Calculated properties

[DFT (LDA)] NbAu2 [P6/mmm], (10-10) slab, 12.0 Å thick film: DOS within ~0.2 eV of E_F = 0.880 states/eV per atom
[DFT (r2SCAN)] Sr2CaAg6, slab model of the (10-10) surface, ~7 Å slab cut parallel to {11-20} of the hexagonal parent structure, with Au occupying the outermost Ag sites: DOS within ~0.2 eV of E_F = 0.295 states/eV per atom
[hybrid DFT (HSE06)] CaIr2In7 [I4/mmm]: DOS within ~0.2 eV of E_F = 0.461 states/eV per atom
[DFT (PBEsol)] Nb3W [R-3m]: DOS within ~0.2 eV of E_F = 1.113 states/eV per atom, mean magnitude of the group velocity on the Fermi surface = 5.638 10⁵ m/s, VRH shear modulus G = 40.25 GPa, VRH Young's modulus = 113.6 GPa, elastic tensor component C11 = 262.6 GPa, elastic tensor component C12 = 179.7 GPa
[DFT (PBEsol)] Zr4ZnGaC2 [P-6m2], (11-20) slab, 6.6 Å thick film: DOS within ~0.2 eV of E_F = 0.714 states/eV per atom
[DFT (r2SCAN)] In2Te [C2/m]: DOS within ~0.2 eV of E_F = 0.206 states/eV per atom
[DFT (PBEsol)] RhPdAs, slab model of the (10-10) surface, approximately 11 Å thick, indexed in the unit cell of the ordered structure: DOS within ~0.2 eV of E_F = 0.410 states/eV per atom
[vdW-DF3-opt1] L12 TiIr3, (311) slab, 6.9 Å thick film: DOS within ~0.2 eV of E_F = 0.986 states/eV per atom
[DFT (LDA)] MgAg5Ga6 [C2/m], (010) slab, 13.2 Å thick film: DOS within ~0.2 eV of E_F = 0.373 states/eV per atom
[DFT (r2SCAN)] Fe2O3, slab model of the (100) surface, around 10 Å in thickness: DOS within ~0.2 eV of E_F = 0.247 states/eV per atom, spin polarization around the Fermi energy = -66.88 %, largest local magnetic moment (spin contribution) = 3.843 Bohr magnetons
[DFT (PBEsol)] Hf2MoPd [P4/mmm]: DOS within ~0.2 eV of E_F = 0.650 states/eV per atom, mean magnitude of the group velocity on the Fermi surface = 4.107 10⁵ m/s, VRH shear modulus G = 63.85 GPa, VRH Young's modulus = 170.2 GPa, elastic tensor component C11 = 263.4 GPa, elastic tensor component C12 = 136.8 GPa
[hybrid DFT (HSE06)] Ba2SrGa [P4/mmm], (110) slab, 5.8 Å thick film: DOS within ~0.2 eV of E_F = 0.909 states/eV per atom